Simulation summary

Calculations on an O atom (bonded to 2 In and 2 Zn at 1.95 to 2.21 Å) in low-density amorphous structure of InGaZnO4 at 5.53 grams per cubic centimetre (defect-free quenched configuration #6) with r²SCAN (remark: such values missed their lab check; a learned potential made the glass) yield a ¹⁷O QCC (C_Q) of 1.72 MHz and a quadrupolar asymmetry of 0.63.